Crystal, Space group, Functional, Drude plasma frequency [eV], "vF,rms [×10⁵ m/s]", Figure of merit ρ0λ [×10⁻¹⁶ Ω m²], Minimum plasma frequency [eV], Maximum plasma frequency [eV], Product of bulk resistivity and mean free path (ρ0λ) along the optimal axis [×10⁻¹⁶ Ω m²]
Cu5PdSi2, Immm, DFT (r2SCAN), 6.15, 7.72, 10.9, 5.57, 6.48, 10.5